We ran DFT (r2SCAN) on monoclinic ThC2 and found that its maximum zone-center phonon frequency without the nonanalytic correction is 1552 1/cm, its lowest optical phonon frequency is 82 1/cm and its root-mean-square vibrational frequency is 587 1/cm.

We ran DFT (r2SCAN) on BaBC3N3(CN) in C2/m, monoclinic and found that its atomic volume is 17 A^3/atom.